Ga5PAs2Sb2 (I-4m2)
functional: SevenNet-0 (machine-learned potential)
softest optical mode frequency at q = 0 (negative if unstable): 38.90 cm-1

ScCo2 (P63/mmc), (10-10) surface, 12.4 Å film
functional: DFT (PBEsol)
calculated VBM–CBM gap: 0.00 eV
measured: bulk ScCo2 (MgCu2 type, Fd-3m): band gap = 0 eV (a metal, no gap)